Calculated properties

## am-InGaZnO4, O atom (bonded to 1 In, 1 Ga and 2 Zn; 2.70 Å from the defect) at interstitial H (charge -1; as H on metal; nearest metals Zn at 1.7 Å, Ga at 1.7 Å, Zn at 2.7 Å, Ga at 3.2 Å and Ga at 3.2 Å)
r2SCAN results
remark: not checked against measurements; a learned potential made the glass; usually not the lowest form at this charge; without the cell's charged background, about 0.2 eV higher per unit of positive charge; with the core hole its sign may differ
initial-state O 1s binding-energy shift (relative to its element's mean in the defect-free film): 0.51 eV
initial-state O 1s binding-energy shift (relative to the same atom without the defect): -0.04 eV